First-principles data

Calculations on an S atom (bonded to 3 W at 2.36 to 2.38 Å; 3.2 Å from the defect's centre; 1.4 Å into the monolayer WS2 from the other interface) at an S vacancy (charge -1; spin moment 1 μB; 1.5 Å into the monolayer WS2 from the interface) in a stack of monolayer WS2 capped with amorphous HfO2 with r2SCAN ΔSCF on HSE06+D3(BJ) geometries (remark: atoms' shifts narrowly missed their lab check; one small model of the interface; the mean of any spin-split line) yield a defect-induced shift in the S 2p binding energy of the same atom of -0.54 eV. With PBEsol ΔSCF on r2SCAN geometries, we obtain for Ta on W's site next to interstitial H in 2H-WS2 in P63/mmc (2H polytype, at the measured lattice, charge 0, atom: S with 2 W at 2.41 Å and 1 Ta at 2.42 Å, 2.4 Å from the defect) (remark: such values missed their lab check, which had only other elements) a S 2p core-electron binding energy shift (ΔCEBE) relative to the pristine lattice of -0.24 eV.